DFT results

We ran r2SCAN on r2SCAN+rVV10 geometries on a surface Ga atom (bonded to 3 N; 0.5 Å below the surface's top heavy atom; one of 3 alike) of GaN(0001), with H on three in four of the top Ga atoms (remark: the slab has an unscreened polarization field) and found that its Bader atomic charge q(Ga) in the electronic ground state is 1.54 e and its Q$_{Bader}$ of Ga (final state, incl. core-hole charge) is 1.81 e. When an isolated Rh adatom at an Si-alloyed B-type step edge on Rh(111) (Si in alternate edge sites) is calculated with GGA-PBEsol (remark: the same calculation in r2SCAN+rVV10 missed its lab check on metal adatoms; the added element's arrangement is assumed), the step-foot adsorption energy, E$_{ads}$ = E(slab+atom) − E(slab) − E(atom) is -6.184 eV. When the gas-phase reaction ZrCp(NMe2)3 → Zr(NMe2)3 + Cp is calculated with CCSD(T)//PBE0-D3(BJ) (remark: not checked against measurements), the bond dissociation enthalpy (BDE) at 298 K is 412.0 kJ/mol. When W in an interstitial position ($\mathrm{W_{i}}$) in t-HfO$_{2}$ is calculated with r2SCAN with HSE06 band edges (remark: a lower state may be missing; such peaks were too low in GaN), the PL peak position for radiative hole capture by the +3 charge state is 1.71 eV.